First-principles data

LaYPd5Ga2 in P4/mmm
functional: r2SCAN
plasma frequency: 4.16 eV
rms Fermi velocity: 4.82 ×10⁵ m/s
resistivity times mean free path: 15.0 ×10⁻¹⁶ Ω m²
lowest plasma frequency: 3.87 eV
highest plasma frequency: 4.30 eV
resistivity times mean free path along best axis: 13.5 ×10⁻¹⁶ Ω m²

trigonal K3Mo(PO4)2 in #164
functional: r²SCAN+U
mean Bader charge (K): 0.87 e
mean Bader charge (Mo): 2.12 e
mean Bader charge (P): 3.87 e
mean Bader charge (O): -1.56 e